Computed values

(Ca, Zr) co-doped layered hexagonal AlN with 16.7% Ca and 16.7% Zr on the cation sites, layers held flat (Al32Ca8Zr8N48 SQS supercell, one configuration, coherent with wurtzite (0001) at +3% biaxial strain) was studied in DFT (PBEsol) (remark: not checked against measurements), where its energy relative to the wz film equals 113.5 meV per formula unit.
(Mg, Hf) co-doped layered hexagonal AlN with 8.33% Mg and 8.33% Hf on the cation sites, layers held flat (Al40Mg4Hf4N48 SQS supercell, one configuration, coherent with wurtzite (0001) at -3% biaxial strain) was studied in DFT (LDA) (remark: not checked against measurements), where its energy relative to the wz film equals 539.6 meV per formula unit.
Lu-doped layered hexagonal GaN (33.3% of cation sites, layers held flat) (Ga32Lu16N48 SQS supercell, one configuration, coherent with wurtzite (0001) at +1% biaxial strain) was studied in HSE06 on r²SCAN+rVV10 geometries (remark: not checked against measurements), where its energy relative to the wz film equals 312.9 meV per formula unit.